Relaxed structures from a DFT study of SiH2I2 adsorbed on Si-terminated TaSi2(10-12) precovered with 6.5 I per nm²

They can include metastable forms and reference structures, such as a clean host or a free molecule. Learned potentials proposed many of the starting structures, and made any amorphous part.

A slab (H2I12Si61Ta27), relaxed in rev-vdW-DF2 with the first 45 atoms held:
102
Lattice="14.3049 0 0 -4.6427 10.6756 0 0 0 27.5" pbc="T T F"
Si 10.787 1.638 6
Si 6.519 2.264 6.038
Si -0.298 5.197 6
Si 9.74 5.822 6.038
Si 2.923 8.755 6
Si -1.344 9.381 6.038
Si 13.721 0.529 6.488
Si 2.636 4.087 6.488
Si 5.857 7.646 6.488
Ta 8.317 0.564 6.88
Si 4.068 1.101 6.86
Ta 11.538 4.123 6.88
Si 7.289 4.66 6.86
Ta 0.454 7.681 6.88
Si 10.509 8.218 6.86
Ta 0.257 3.004 7.31
Ta 3.478 6.563 7.31
Ta 6.698 10.121 7.31
Ta 1.67 0.107 7.74
Ta 4.891 3.665 7.74
Ta 8.112 7.224 7.74
Si 9.069 3.049 7.759
Si -2.015 6.607 7.759
Si 1.205 10.166 7.759
Si 12.182 1.921 8.132
Si 1.098 5.48 8.132
Si 4.319 9.038 8.132
Si 6.761 2.045 8.581
Si 2.493 2.671 8.62
Si 9.981 5.604 8.581
Si 5.714 6.229 8.62
Si -1.103 9.162 8.581
Si 8.935 9.788 8.62
Si 9.695 0.936 9.069
Si -1.389 4.494 9.069
Si 1.831 8.053 9.069
Si 0.042 1.508 9.442
Si 3.263 5.067 9.442
Si 6.483 8.625 9.442
Ta 4.291 0.971 9.461
Ta 7.512 4.53 9.461
Ta 10.733 8.088 9.461
Ta 10.536 3.411 9.891
Ta -0.548 6.97 9.891
Ta 2.672 10.528 9.891
Ta 11.954 0.527 10.275
Si 5.057 3.468 10.298
Ta 0.858 4.087 10.277
Si 8.264 6.998 10.323
Ta 4.096 7.644 10.294
Si -2.81 10.555 10.319
Si 8.195 2.318 10.684
Si 11.396 5.877 10.692
Si 0.319 9.423 10.685
Si 12.765 3.093 11.142
Si 1.706 6.612 11.143
Si 4.92 10.199 11.137
Si 2.57 2.4 11.174
Si 9.088 9.546 11.224
Si 5.892 6.039 11.291
Si 5.742 1.283 11.68
Si 8.898 4.903 11.72
Si -2.197 8.436 11.762
Ta 0.218 1.409 11.979
Ta 6.705 8.533 11.997
Ta 3.486 4.958 12.087
Si 10.394 1.885 12.206
Si -0.661 5.428 12.188
Si 2.544 9.001 12.167
Ta 3.316 0.196 12.443
Ta 6.524 3.782 12.371
Ta 9.736 7.348 12.407
Ta 7.956 0.838 12.81
Ta 11.15 4.39 12.815
Ta 0.091 7.941 12.813
Si 12.218 0.394 12.893
Si 4.149 2.585 12.922
Si 1.123 3.92 12.934
Si 4.385 7.601 12.936
Si -3.704 9.914 13.094
Si 7.403 6.298 13.294
Si 8.777 3.178 13.526
Si -2.248 6.672 13.511
Si 0.976 10.251 13.523
Si -1.136 2.949 13.728
Si 5.359 10.155 13.748
Si 2.208 6.718 13.764
I 4.873 4.191 14.733
I 9.614 8.68 15.067
I 2.833 0.793 15.248
I 6.851 0.546 15.527
I 10.096 4.032 15.528
I -0.93 7.515 15.531
I 7.039 6.463 15.888
I -0.694 2.544 16.206
I 5.892 10.191 16.233
I 2.739 6.803 16.279
H 2.405 3.649 16.834
Si 2.629 3.18 18.222
H 2.227 1.765 18.435
I 5.053 3.346 18.667
I 1.332 4.593 19.745

A slab (H2I12Si61Ta27), relaxed in rev-vdW-DF2 with the first 45 atoms held:
102
Lattice="14.3049 0 0 -4.6427 10.6756 0 0 0 27.5" pbc="T T F"
Si 10.787 1.638 6
Si 6.519 2.264 6.038
Si -0.298 5.197 6
Si 9.74 5.822 6.038
Si 2.923 8.755 6
Si -1.344 9.381 6.038
Si 13.721 0.529 6.488
Si 2.636 4.087 6.488
Si 5.857 7.646 6.488
Ta 8.317 0.564 6.88
Si 4.068 1.101 6.86
Ta 11.538 4.123 6.88
Si 7.289 4.66 6.86
Ta 0.454 7.681 6.88
Si 10.509 8.218 6.86
Ta 0.257 3.004 7.31
Ta 3.478 6.563 7.31
Ta 6.698 10.121 7.31
Ta 1.67 0.107 7.74
Ta 4.891 3.665 7.74
Ta 8.112 7.224 7.74
Si 9.069 3.049 7.759
Si -2.015 6.607 7.759
Si 1.205 10.166 7.759
Si 12.182 1.921 8.132
Si 1.098 5.48 8.132
Si 4.319 9.038 8.132
Si 6.761 2.045 8.581
Si 2.493 2.671 8.62
Si 9.981 5.604 8.581
Si 5.714 6.229 8.62
Si -1.103 9.162 8.581
Si 8.935 9.788 8.62
Si 9.695 0.936 9.069
Si -1.389 4.494 9.069
Si 1.831 8.053 9.069
Si 0.042 1.508 9.442
Si 3.263 5.067 9.442
Si 6.483 8.625 9.442
Ta 4.291 0.971 9.461
Ta 7.512 4.53 9.461
Ta 10.733 8.088 9.461
Ta 10.536 3.411 9.891
Ta -0.548 6.97 9.891
Ta 2.672 10.528 9.891
Ta 11.955 0.528 10.275
Si 5.057 3.468 10.298
Ta 0.858 4.087 10.277
Si 8.264 6.998 10.323
Ta 4.096 7.644 10.294
Si -2.81 10.555 10.319
Si 8.195 2.318 10.684
Si 11.397 5.877 10.692
Si 0.319 9.423 10.685
Si 12.765 3.093 11.142
Si 1.706 6.612 11.143
Si 4.92 10.199 11.137
Si 2.57 2.4 11.174
Si 9.088 9.546 11.224
Si 5.892 6.038 11.291
Si 5.742 1.283 11.68
Si 8.899 4.903 11.72
Si -2.196 8.436 11.762
Ta 0.218 1.409 11.979
Ta 6.705 8.533 11.997
Ta 3.486 4.958 12.088
Si 10.395 1.885 12.206
Si -0.661 5.428 12.188
Si 2.544 9.001 12.166
Ta 3.316 0.195 12.443
Ta 6.524 3.782 12.372
Ta 9.736 7.348 12.407
Ta 7.956 0.838 12.811
Ta 11.15 4.39 12.815
Ta 0.091 7.941 12.813
Si 12.218 0.394 12.893
Si 4.149 2.585 12.922
Si 1.123 3.92 12.934
Si 4.385 7.6 12.936
Si -3.703 9.915 13.094
Si 7.403 6.298 13.294
Si 8.778 3.178 13.525
Si -2.247 6.672 13.51
Si 0.977 10.252 13.523
Si -1.137 2.949 13.728
Si 5.359 10.154 13.748
Si 2.209 6.718 13.764
I 4.872 4.19 14.733
I 9.614 8.68 15.067
I 2.833 0.791 15.249
I 6.851 0.547 15.527
I 10.096 4.031 15.528
I -0.93 7.514 15.531
I 7.039 6.462 15.887
I -0.695 2.54 16.206
I 5.891 10.189 16.233
I 2.741 6.811 16.279
H 2.409 3.649 16.832
Si 2.631 3.191 18.224
H 2.241 1.774 18.443
I 5.051 3.379 18.68
I 1.314 4.604 19.731

A slab (H2I12Si61Ta27), relaxed in rev-vdW-DF2 with the first 45 atoms held:
102
Lattice="14.3049 0 0 -4.6427 10.6756 0 0 0 27.5" pbc="T T F"
Si 10.787 1.638 6
Si 6.519 2.264 6.038
Si -0.298 5.197 6
Si 9.74 5.822 6.038
Si 2.923 8.755 6
Si -1.344 9.381 6.038
Si 13.721 0.529 6.488
Si 2.636 4.087 6.488
Si 5.857 7.646 6.488
Ta 8.317 0.564 6.88
Si 4.068 1.101 6.86
Ta 11.538 4.123 6.88
Si 7.289 4.66 6.86
Ta 0.454 7.681 6.88
Si 10.509 8.218 6.86
Ta 0.257 3.004 7.31
Ta 3.478 6.563 7.31
Ta 6.698 10.121 7.31
Ta 1.67 0.107 7.74
Ta 4.891 3.665 7.74
Ta 8.112 7.224 7.74
Si 9.069 3.049 7.759
Si -2.015 6.607 7.759
Si 1.205 10.166 7.759
Si 12.182 1.921 8.132
Si 1.098 5.48 8.132
Si 4.319 9.038 8.132
Si 6.761 2.045 8.581
Si 2.493 2.671 8.62
Si 9.981 5.604 8.581
Si 5.714 6.229 8.62
Si -1.103 9.162 8.581
Si 8.935 9.788 8.62
Si 9.695 0.936 9.069
Si -1.389 4.494 9.069
Si 1.831 8.053 9.069
Si 0.042 1.508 9.442
Si 3.263 5.067 9.442
Si 6.483 8.625 9.442
Ta 4.291 0.971 9.461
Ta 7.512 4.53 9.461
Ta 10.733 8.088 9.461
Ta 10.536 3.411 9.891
Ta -0.548 6.97 9.891
Ta 2.672 10.528 9.891
Ta 11.961 0.512 10.338
Si 5.075 3.482 10.315
Ta 0.86 4.079 10.286
Si 8.26 7.014 10.331
Ta 4.086 7.64 10.287
Si -2.833 10.557 10.304
Si 8.179 2.313 10.678
Si 11.413 5.89 10.668
Si 0.302 9.421 10.696
Si 2.664 2.443 11.166
Si 12.792 3.114 11.154
Si 5.945 6.008 11.172
Si 1.695 6.637 11.151
Si 4.923 10.203 11.223
Si 9.089 9.544 11.298
Si 8.911 4.87 11.596
Si 5.72 1.348 11.668
Si -2.182 8.484 11.738
Ta 0.316 1.431 11.953
Ta 6.665 8.476 12.031
Ta 3.511 5.003 12.085
Si 10.263 1.95 12.187
Si -0.656 5.456 12.171
Si 2.479 9.05 12.176
Ta 3.304 0.26 12.345
Ta 6.57 3.81 12.425
Ta 9.827 7.279 12.409
Ta 7.912 0.908 12.818
Ta 11.137 4.476 12.784
Si 12.313 0.962 12.933
Si 1.126 3.937 12.901
Si 4.221 7.497 12.877
Ta 0.077 8.018 12.923
Si 4.172 2.7 13.02
Si 7.416 6.265 13.14
Si -3.659 9.879 13.231
Si 0.903 10.381 13.516
Si -2.13 6.762 13.617
Si 1.844 6.289 13.747
Si -1.03 3.054 13.796
Si 8.907 3.278 13.79
Si 4.504 9.589 13.944
H 9.749 7.478 14.292
H 11.924 3.855 14.365
I 5.163 4.995 14.634
Si 9.468 5.827 14.584
I 7.189 9.767 14.63
I 2.971 1.63 14.99
I 6.616 1.002 15.416
I 0.026 8.49 15.746
I -3.741 9.678 15.789
I -0.736 2.48 16.235
I 9.581 2.622 16.234
I 1.902 5.356 16.159
I -2.534 6.111 16.175
I 4.164 8.659 16.34
I 8.002 6.39 16.62

A slab (H2I12Si61Ta27), relaxed in rev-vdW-DF2 with the first 45 atoms held:
102
Lattice="14.3049 0 0 -4.6427 10.6756 0 0 0 27.5" pbc="T T F"
Si 10.787 1.638 6
Si 6.519 2.264 6.038
Si -0.298 5.197 6
Si 9.74 5.822 6.038
Si 2.923 8.755 6
Si -1.344 9.381 6.038
Si 13.721 0.529 6.488
Si 2.636 4.087 6.488
Si 5.857 7.646 6.488
Ta 8.317 0.564 6.88
Si 4.068 1.101 6.86
Ta 11.538 4.123 6.88
Si 7.289 4.66 6.86
Ta 0.454 7.681 6.88
Si 10.509 8.218 6.86
Ta 0.257 3.004 7.31
Ta 3.478 6.563 7.31
Ta 6.698 10.121 7.31
Ta 1.67 0.107 7.74
Ta 4.891 3.665 7.74
Ta 8.112 7.224 7.74
Si 9.069 3.049 7.759
Si -2.015 6.607 7.759
Si 1.205 10.166 7.759
Si 12.182 1.921 8.132
Si 1.098 5.48 8.132
Si 4.319 9.038 8.132
Si 6.761 2.045 8.581
Si 2.493 2.671 8.62
Si 9.981 5.604 8.581
Si 5.714 6.229 8.62
Si -1.103 9.162 8.581
Si 8.935 9.788 8.62
Si 9.695 0.936 9.069
Si -1.389 4.494 9.069
Si 1.831 8.053 9.069
Si 0.042 1.508 9.442
Si 3.263 5.067 9.442
Si 6.483 8.625 9.442
Ta 4.291 0.971 9.461
Ta 7.512 4.53 9.461
Ta 10.733 8.088 9.461
Ta 10.536 3.411 9.891
Ta -0.548 6.97 9.891
Ta 2.672 10.528 9.891
Ta 11.955 0.528 10.276
Si 5.057 3.468 10.298
Ta 0.858 4.088 10.276
Si 8.263 6.998 10.323
Ta 4.095 7.644 10.299
Si -2.812 10.556 10.317
Si 8.196 2.318 10.683
Si 11.396 5.876 10.692
Si 0.32 9.423 10.684
Si 12.764 3.093 11.143
Si 1.707 6.614 11.145
Si 4.92 10.199 11.138
Si 2.572 2.4 11.17
Si 9.085 9.547 11.224
Si 5.892 6.04 11.293
Si 5.742 1.283 11.68
Si 8.9 4.903 11.72
Si -2.196 8.437 11.758
Ta 0.22 1.412 11.98
Ta 6.703 8.532 11.998
Ta 3.486 4.957 12.084
Si 10.394 1.887 12.207
Si -0.662 5.429 12.191
Si 2.54 9.005 12.163
Ta 3.316 0.199 12.437
Ta 6.529 3.782 12.369
Ta 9.735 7.349 12.408
Ta 7.956 0.839 12.809
Ta 11.152 4.391 12.816
Ta 0.088 7.944 12.811
Si 12.22 0.4 12.896
Si 4.149 2.587 12.918
Si 1.126 3.922 12.927
Si 4.368 7.606 12.95
Si -3.702 9.913 13.09
Si 7.404 6.298 13.292
Si 8.779 3.178 13.528
Si -2.252 6.676 13.509
Si 0.974 10.25 13.522
Si -1.124 2.967 13.734
Si 5.362 10.158 13.748
Si 2.179 6.676 13.77
I 4.884 4.2 14.719
I 9.608 8.694 15.068
I 2.822 0.881 15.221
I 6.866 0.52 15.521
I 10.099 4.03 15.532
I -0.966 7.572 15.523
I 7.032 6.479 15.897
I -0.622 2.635 16.209
I 5.903 10.216 16.236
I 2.627 6.571 16.308
H 2.791 2.048 18.264
I 5.738 3.381 18.545
I 0.026 10.144 18.91
Si 3.952 1.805 19.159
H 3.618 2.033 20.588

A slab (H2I12Si61Ta27), relaxed in rev-vdW-DF2 with the first 45 atoms held:
102
Lattice="14.3049 0 0 -4.6427 10.6756 0 0 0 27.5" pbc="T T F"
Si 10.787 1.638 6
Si 6.519 2.264 6.038
Si -0.298 5.197 6
Si 9.74 5.822 6.038
Si 2.923 8.755 6
Si -1.344 9.381 6.038
Si 13.721 0.529 6.488
Si 2.636 4.087 6.488
Si 5.857 7.646 6.488
Ta 8.317 0.564 6.88
Si 4.068 1.101 6.86
Ta 11.538 4.123 6.88
Si 7.289 4.66 6.86
Ta 0.454 7.681 6.88
Si 10.509 8.218 6.86
Ta 0.257 3.004 7.31
Ta 3.478 6.563 7.31
Ta 6.698 10.121 7.31
Ta 1.67 0.107 7.74
Ta 4.891 3.665 7.74
Ta 8.112 7.224 7.74
Si 9.069 3.049 7.759
Si -2.015 6.607 7.759
Si 1.205 10.166 7.759
Si 12.182 1.921 8.132
Si 1.098 5.48 8.132
Si 4.319 9.038 8.132
Si 6.761 2.045 8.581
Si 2.493 2.671 8.62
Si 9.981 5.604 8.581
Si 5.714 6.229 8.62
Si -1.103 9.162 8.581
Si 8.935 9.788 8.62
Si 9.695 0.936 9.069
Si -1.389 4.494 9.069
Si 1.831 8.053 9.069
Si 0.042 1.508 9.442
Si 3.263 5.067 9.442
Si 6.483 8.625 9.442
Ta 4.291 0.971 9.461
Ta 7.512 4.53 9.461
Ta 10.733 8.088 9.461
Ta 10.536 3.411 9.891
Ta -0.548 6.97 9.891
Ta 2.672 10.528 9.891
Ta 11.96 0.512 10.344
Ta 0.86 4.085 10.283
Si 8.262 7.009 10.338
Ta 4.097 7.637 10.325
Si -2.83 10.563 10.307
Si 5.104 3.51 10.361
Si 8.186 2.292 10.688
Si 11.401 5.896 10.671
Si 0.295 9.425 10.674
Si 1.692 6.647 11.134
Si 2.654 2.442 11.156
Si 12.793 3.107 11.154
Si 5.955 5.982 11.197
Si 9.087 9.539 11.295
Si 4.913 10.185 11.257
Si 5.714 1.371 11.619
Si 8.895 4.857 11.627
Si -2.202 8.49 11.719
Ta 0.308 1.43 11.957
Ta 6.678 8.45 12.004
Ta 3.485 5.031 12.101
Si -0.655 5.47 12.127
Si 2.451 9.038 12.105
Si 10.286 1.91 12.156
Ta 3.309 0.261 12.355
Ta 9.825 7.278 12.429
Ta 6.57 3.755 12.653
Ta 7.887 0.899 12.833
Ta 11.156 4.503 12.803
Ta 0.064 8.039 12.842
Si 1.106 3.961 12.893
Si 4.238 7.606 12.944
Si 12.321 0.953 12.956
Si 4.117 2.709 13.021
Si 7.423 6.278 13.171
Si -3.673 9.88 13.225
Si 0.957 10.389 13.504
Si -2.072 6.803 13.589
Si 1.779 6.32 13.716
Si -1.029 3.061 13.803
Si 9.04 3.213 13.758
Si 4.309 9.637 14.178
H 9.761 7.462 14.332
H 12.022 4.013 14.385
I 4.989 5.214 14.646
I 7.072 9.753 14.618
Si 9.928 5.857 14.709
I 2.835 1.693 14.972
I 6.471 1.958 15.12
I 0.315 8.974 15.631
I -3.815 9.707 15.786
I 9.815 2.509 16.138
I 1.78 5.58 16.2
I -0.681 2.553 16.254
I 8.057 6.101 16.443
I -2.385 6.297 16.385
I 4.115 8.97 16.644

A slab (H2I12Si61Ta27), relaxed in rev-vdW-DF2 with the first 45 atoms held:
102
Lattice="14.3049 0 0 -4.6427 10.6756 0 0 0 27.5" pbc="T T F"
Si 10.787 1.638 6
Si 6.519 2.264 6.038
Si -0.298 5.197 6
Si 9.74 5.822 6.038
Si 2.923 8.755 6
Si -1.344 9.381 6.038
Si 13.721 0.529 6.488
Si 2.636 4.087 6.488
Si 5.857 7.646 6.488
Ta 8.317 0.564 6.88
Si 4.068 1.101 6.86
Ta 11.538 4.123 6.88
Si 7.289 4.66 6.86
Ta 0.454 7.681 6.88
Si 10.509 8.218 6.86
Ta 0.257 3.004 7.31
Ta 3.478 6.563 7.31
Ta 6.698 10.121 7.31
Ta 1.67 0.107 7.74
Ta 4.891 3.665 7.74
Ta 8.112 7.224 7.74
Si 9.069 3.049 7.759
Si -2.015 6.607 7.759
Si 1.205 10.166 7.759
Si 12.182 1.921 8.132
Si 1.098 5.48 8.132
Si 4.319 9.038 8.132
Si 6.761 2.045 8.581
Si 2.493 2.671 8.62
Si 9.982 5.604 8.581
Si 5.714 6.229 8.62
Si -1.103 9.162 8.581
Si 8.935 9.788 8.62
Si 9.695 0.936 9.069
Si -1.389 4.494 9.069
Si 1.831 8.053 9.069
Si 0.042 1.508 9.442
Si 3.263 5.067 9.442
Si 6.483 8.625 9.442
Ta 4.291 0.971 9.461
Ta 7.512 4.53 9.461
Ta 10.733 8.088 9.461
Ta 10.536 3.411 9.891
Ta -0.548 6.97 9.891
Ta 2.672 10.528 9.891
Ta 11.954 0.527 10.276
Si 5.057 3.468 10.298
Ta 0.858 4.087 10.277
Si 8.264 6.998 10.323
Ta 4.095 7.644 10.294
Si -2.81 10.555 10.319
Si 8.195 2.318 10.684
Si 11.397 5.877 10.692
Si 0.319 9.422 10.685
Si 12.765 3.093 11.142
Si 1.706 6.612 11.143
Si 4.92 10.199 11.137
Si 2.57 2.4 11.174
Si 9.088 9.546 11.224
Si 5.892 6.039 11.291
Si 5.742 1.283 11.68
Si 8.898 4.903 11.72
Si -2.197 8.436 11.763
Ta 0.218 1.409 11.979
Ta 6.705 8.533 11.997
Ta 3.486 4.958 12.087
Si 10.394 1.885 12.207
Si -0.661 5.428 12.188
Si 2.544 9.001 12.167
Ta 3.316 0.196 12.444
Ta 6.524 3.782 12.371
Ta 9.736 7.348 12.407
Ta 7.956 0.838 12.81
Ta 11.15 4.39 12.815
Ta 0.091 7.941 12.813
Si 12.218 0.394 12.893
Si 4.149 2.585 12.922
Si 1.123 3.92 12.934
Si 4.385 7.601 12.936
Si -3.704 9.914 13.094
Si 7.403 6.298 13.295
Si 8.777 3.178 13.526
Si -2.248 6.672 13.511
Si 0.976 10.252 13.523
Si -1.137 2.949 13.728
Si 5.359 10.156 13.748
Si 2.209 6.719 13.763
I 4.873 4.191 14.733
I 9.614 8.68 15.068
I 2.833 0.793 15.249
I 6.851 0.547 15.527
I 10.096 4.032 15.528
I -0.929 7.514 15.531
I 7.039 6.463 15.888
I -0.695 2.542 16.207
I 5.892 10.191 16.233
I 2.742 6.81 16.278
H 2.399 3.655 16.826
Si 2.623 3.194 18.217
H 2.221 1.78 18.437
I 5.045 3.364 18.666
I 1.322 4.615 19.731

A slab (I10Si60Ta27), relaxed in rev-vdW-DF2 with the first 45 atoms held:
97
Lattice="14.3049 0 0 -4.6427 10.6756 0 0 0 27.5" pbc="T T F"
Si 10.787 1.638 6
Si 6.519 2.264 6.038
Si -0.298 5.197 6
Si 9.74 5.822 6.038
Si 2.923 8.755 6
Si -1.344 9.381 6.038
Si 13.721 0.529 6.488
Si 2.636 4.087 6.488
Si 5.857 7.646 6.488
Ta 8.317 0.564 6.88
Si 4.068 1.101 6.86
Ta 11.538 4.123 6.88
Si 7.289 4.66 6.86
Ta 0.454 7.681 6.88
Si 10.509 8.218 6.86
Ta 0.257 3.004 7.31
Ta 3.478 6.563 7.31
Ta 6.698 10.121 7.31
Ta 1.67 0.107 7.74
Ta 4.891 3.665 7.74
Ta 8.112 7.224 7.74
Si 9.069 3.049 7.759
Si -2.015 6.607 7.759
Si 1.205 10.166 7.759
Si 12.182 1.921 8.132
Si 1.098 5.48 8.132
Si 4.319 9.038 8.132
Si 6.761 2.045 8.581
Si 2.493 2.671 8.62
Si 9.981 5.604 8.581
Si 5.714 6.229 8.62
Si -1.103 9.162 8.581
Si 8.935 9.788 8.62
Si 9.695 0.936 9.069
Si -1.389 4.494 9.069
Si 1.831 8.053 9.069
Si 0.042 1.508 9.442
Si 3.263 5.067 9.442
Si 6.483 8.625 9.442
Ta 4.291 0.971 9.461
Ta 7.512 4.53 9.461
Ta 10.733 8.088 9.461
Ta 10.536 3.411 9.891
Ta -0.548 6.97 9.891
Ta 2.672 10.528 9.891
Ta 11.954 0.528 10.276
Si 5.058 3.467 10.298
Ta 0.858 4.088 10.275
Si 8.263 6.998 10.322
Ta 4.095 7.643 10.298
Si -2.811 10.556 10.318
Si 8.196 2.318 10.684
Si 11.396 5.877 10.691
Si 0.319 9.423 10.685
Si 12.765 3.093 11.141
Si 1.707 6.613 11.144
Si 4.919 10.198 11.138
Si 2.572 2.399 11.17
Si 9.087 9.547 11.224
Si 5.891 6.039 11.295
Si 5.741 1.284 11.682
Si 8.9 4.903 11.719
Si -2.196 8.438 11.759
Ta 0.22 1.412 11.98
Ta 6.704 8.532 11.998
Ta 3.487 4.956 12.084
Si 10.395 1.886 12.205
Si -0.661 5.428 12.191
Si 2.543 9.002 12.167
Ta 3.315 0.199 12.441
Ta 6.528 3.78 12.371
Ta 9.734 7.35 12.406
Ta 7.956 0.838 12.811
Ta 11.151 4.391 12.814
Ta 0.088 7.943 12.811
Si 12.22 0.4 12.894
Si 4.147 2.588 12.923
Si 1.127 3.92 12.927
Si 4.374 7.6 12.947
Si -3.701 9.915 13.093
Si 7.403 6.298 13.292
Si 8.78 3.178 13.526
Si -2.252 6.676 13.506
Si 0.974 10.25 13.521
Si -1.128 2.964 13.732
Si 5.365 10.158 13.747
Si 2.182 6.677 13.766
I 4.895 4.18 14.737
I 9.608 8.689 15.065
I 2.822 0.861 15.232
I 6.868 0.513 15.531
I 10.101 4.034 15.527
I -0.957 7.551 15.522
I 7.032 6.482 15.889
I -0.63 2.625 16.2
I 5.915 10.223 16.233
I 2.642 6.597 16.296
